HSE06 hybrid DFT gives Cu3Hg2Be2In2AlTe10 in C2 an E_form of -0.4 eV/atom.
DFT (PBEsol) predicts that Ag7Cd8K2 in P-3, trigonal has an E_form of 0.0 eV/atom.
r2SCAN meta-GGA gives AgMn2Si2Te6 in P-31c, trigonal an E_form of -0.2 eV/atom.
r2SCAN meta-GGA predicts that Co12Zn3InN3 in R3m has an E_form of 0.0 eV/atom.
r²SCAN+rVV10 gives AlO4RbTi in P21/m, monoclinic an E_form of -3.1 eV/atom.
r2SCAN meta-GGA gives post-perovskite CaO3Pt an E_form of -1.8 eV/atom.
r2SCAN meta-GGA predicts that KBC6H2 in C2/m, monoclinic has an E_form of -0.1 eV/atom.
r²SCAN+rVV10 predicts that CsPd2AlGe in P4/nmm has an E_form of -0.3 eV/atom.